Computed values

[LDA] Mo2C in Pbcn, +1% biaxial strain in the (001) plane: mean density of states in a window of roughly ±0.4 eV centred on E_F = 0.568 states/eV per atom, strain energy E_s = 4.381 meV/atom, mean in-plane normal stress in the tension-positive convention = 5.642 GPa
[PBE+D3(BJ)] HfVSe4 in P-3m1, +1% biaxial strain in the (0001) plane: mean density of states in a window of roughly ±0.4 eV centred on E_F = 0.469 states/eV per atom, electron spin polarization in an energy window around E_F = 64.16 %, largest local spin magnetic moment μ_spin = 1.258 μ_B, strain energy E_s = 1.540 meV/atom, mean in-plane normal stress in the tension-positive convention = 1.126 GPa
[PBE] Co₃NiSi₈ (cobalt nickel silicide) in Cmmm, No. 65, at 16 gigapascals: mean density of states in a window of roughly ±0.4 eV centred on E_F = 0.253 states/eV per atom
[LDA] Be₁₂Co intermetallic in I4/mmm, No. 139: mean density of states in a window of roughly ±0.4 eV centred on E_F = 0.164 states/eV per atom
[PBEsol] La₃FeAl₂O₉ (lanthanum iron aluminum oxide) in P4/mmm, No. 123: mean density of states in a window of roughly ±0.4 eV centred on E_F = 0.185 states/eV per atom, electron spin polarization in an energy window around E_F = -59.83 %
[PBE] Ti2TaC2Si in P63mc, +0.75% biaxial strain in the (0001) plane: mean density of states in a window of roughly ±0.4 eV centred on E_F = 0.324 states/eV per atom, mean in-plane normal stress in the tension-positive convention = 2.334 GPa
[PBEsol] VMo3Ge4Si4 in Imm2, -1.2% biaxial strain in the (001) plane: mean density of states in a window of roughly ±0.4 eV centred on E_F = 0.297 states/eV per atom
[PBEsol] W₂AlN₃ (tungsten aluminum nitride) in Immm, No. 71: mean density of states in a window of roughly ±0.4 eV centred on E_F = 0.243 states/eV per atom
[PBE+rVV10L] HfZr₂N₃ (hafnium zirconium nitride) in P2/m, No. 10: mean density of states in a window of roughly ±0.4 eV centred on E_F = 0.310 states/eV per atom
[PBEsol] MgAgN (magnesium silver nitride) in Pnma, No. 62, ε_[100] = -1.6%, uniaxial: mean density of states in a window of roughly ±0.4 eV centred on E_F = 0.159 states/eV per atom, strain energy E_s = 0.688 meV/atom, uniaxial stress σ (positive in tension) = -1.084 GPa
[r2SCAN] Mo₃Sb₇ (molybdenum antimonide) in Im-3m, No. 229, at 1 gigapascals (remark: doubtful): mean density of states in a window of roughly ±0.4 eV centred on E_F = 0.689 states/eV per atom
[LDA] Ta₂NbMoSe₈ (tantalum niobium molybdenum selenide) in P3m1, No. 156 (remark: doubtful): mean density of states in a window of roughly ±0.4 eV centred on E_F = 0.524 states/eV per atom
[r2SCAN] Si₃C₂Ge in P3m1, No. 156, at 5 gigapascals: mean density of states in a window of roughly ±0.4 eV centred on E_F = 0.157 states/eV per atom
[rVV10] Ta2Sn2S6TeSe in P3m1: mean density of states in a window of roughly ±0.4 eV centred on E_F = 0.371 states/eV per atom
[LAK] WTa₃Se₄Te₄ in P3m1, No. 156 (remark: doubtful): mean density of states in a window of roughly ±0.4 eV centred on E_F = 0.526 states/eV per atom
[PBE] TaTi₃Se₈ (tantalum titanium selenide) in P-3m1, No. 164, +3.6% biaxial (0001) strain at constant perpendicular cell length: mean density of states in a window of roughly ±0.4 eV centred on E_F = 0.398 states/eV per atom
[PBE] Ti₄GeSi₇ in C2, No. 5, applied [001]–[010] shear of +2.4%: mean density of states in a window of roughly ±0.4 eV centred on E_F = 0.369 states/eV per atom, strain energy E_s = 1.705 meV/atom, shear stress σ_s = 1.616 GPa
[LDA] Sn₂GeSi in Cm, No. 8: mean density of states in a window of roughly ±0.4 eV centred on E_F = 0.068 states/eV per atom
[revPBE] Hf3Nb3Al2C4 in P-3m1, +0.75% uniaxial strain along [0001]: mean density of states in a window of roughly ±0.4 eV centred on E_F = 0.314 states/eV per atom
[BLYP] Ru₃IrO₈ (ruthenium iridium oxide) in C2/m, No. 12, +1.5% (001) biaxial strain: mean density of states in a window of roughly ±0.4 eV centred on E_F = 0.591 states/eV per atom, strain energy E_s = 4.611 meV/atom, mean in-plane normal stress in the tension-positive convention = 4.456 GPa
[PBE+D3(BJ)+U] SrEu intermetallic in Cmmm, No. 65, applied [010]–[001] shear of +3%: mean density of states in a window of roughly ±0.4 eV centred on E_F = 1.079 states/eV per atom, largest local spin magnetic moment μ_spin = 6.837 μ_B
[rev-vdW-DF2] Al₄B₂N₃As₃ in P3m1, No. 156: mean density of states in a window of roughly ±0.4 eV centred on E_F = 0.184 states/eV per atom
[LDA] SbB₇N₈ in Amm2, No. 38 (remark: doubtful): mean density of states in a window of roughly ±0.4 eV centred on E_F = 0.169 states/eV per atom
[LDA (VWN)] Hf₂VC₃ (hafnium vanadium carbide) in P2₁/m, No. 11: mean density of states in a window of roughly ±0.4 eV centred on E_F = 0.342 states/eV per atom
[rSCAN] CSi2 in P3m1: mean density of states in a window of roughly ±0.4 eV centred on E_F = 0.187 states/eV per atom
[PBE] IrNi₃Si₈ (iridium nickel silicide) in R-3m, No. 166, +2.4% (0001) biaxial strain: mean density of states in a window of roughly ±0.4 eV centred on E_F = 0.287 states/eV per atom, strain energy E_s = 13.78 meV/atom, mean in-plane normal stress in the tension-positive convention = 6.526 GPa
[vdW-DF-C09] PbSi5C5Sn in P3m1, at 4 GPa (remark: doubtful): mean density of states in a window of roughly ±0.4 eV centred on E_F = 0.128 states/eV per atom
[PBE] Ta₂Si₆CGe₇ in P3m1, No. 156: mean density of states in a window of roughly ±0.4 eV centred on E_F = 0.591 states/eV per atom
[PBEsol] Mg₁₀AlAs (magnesium aluminum arsenide) in Amm2, No. 38: mean density of states in a window of roughly ±0.4 eV centred on E_F = 0.391 states/eV per atom
[BLYP] ZrRu₆Si₆ (zirconium ruthenium silicide) in P6/mmm, No. 191, lattice fixed to that of ZrCo₆Si₆: mean density of states in a window of roughly ±0.4 eV centred on E_F = 0.764 states/eV per atom
[r2SCAN] InGaSe2Te in P3m1: mean density of states in a window of roughly ±0.4 eV centred on E_F = 0.256 states/eV per atom
[PBE] Pd3Ni4 in R-3m, spins alternating (11-20) planes (remark: doubtful): mean density of states in a window of roughly ±0.4 eV centred on E_F = 1.873 states/eV per atom